Computed values

At the optB88-vdW level, anatase-type ZrO₂ (remark: doubtful: it includes the strain energy of another functional's geometry) shows an energy relative to the fluorite structure of 4.67 meV/atom.
According to PBE, rutile HfO₂ (space group P4₂/mnm) (remark: doubtful: it includes the strain energy of another functional's geometry) has an energy relative to the fluorite structure of -59.99 meV/atom.